Computed values

Task: estimate the GGA-PBE result for La2Mn2RhSi5 (Ibam).
Answer: largest spin moment on one atom 2.190 μB

Q: What does PBE+U give for Eu2Hg6Al (C2/m)?
A: The largest spin moment on one atom is 6.760 μB.

Q: What does PBE0 give for VSeO4 (P2_1/c) (FM ordering)?
A: The largest spin moment on one atom is 1.041 μB.

Task: estimate the LDA (VWN) result for CrBr2 (C2/m) (at 1.5 GPa) (remark: not the ground state).
Answer: largest spin moment on one atom 3.534 μB